Simulation summary

rev-vdW-DF2 predicts that the band of the C-C stretch of CH3 bonded to C (mixed with the antisymmetric deformation of CH3 bonded to C; one mode per cell) at the reacting site after the step Pt(MeCp)Me3 → Pt(MeCp)Me2* + Me* on bare Ir(111) (1.0 nm² cell) (remark: other bonds also changed, which the equation doesn't show; the product may have lower forms) has a mean length of the stretching bonds of 1.477 Å.
r2SCAN+rVV10//rev-vdW-DF2 predicts that the reaction Ni(acac)2* + H* → Ni(acac)* + Hacac* on Ni/Si-terminated NiSi(010) (axes b < a < c) (Hacac: acetylacetone (enol), acac: acetylacetonate) (remark: the same calculation in rev-vdW-DF2 missed its lab check; the surface itself rearranges; a lower minimum lies just before the saddle; only an estimate, as no saddle converged) has an activation barrier from the separately adsorbed reactants of 1.32 eV.
PBEsol gives adsorbed atomic Br on the (0001) surface of Ru in P63/mmc (unreconstructed, with the A step (close-packed, with a square microfacet), on the vicinal (01-19) surface with terraces 10.5 Å wide on average, between A and B steps in turn, one Br per 8.1 Å of step, with Br at the step, in an hcp hollow, bonded to 2 Ru of the step's edge and 1 Ru of the terrace) (remark: not checked against measurements) an energy relative to its best terrace site of -0.06 eV.
RPBE-D3(0) on r2SCAN+rVV10 geometries predicts that a single H2S molecule on free-standing graphene with a 6-atom ring vacancy (remark: r2SCAN+rVV10 missed its lab check on the few such cases measured; the molecule can also react with the sheet) has an adsorption energy (in its physisorption well, negative if bound) of -0.268 eV.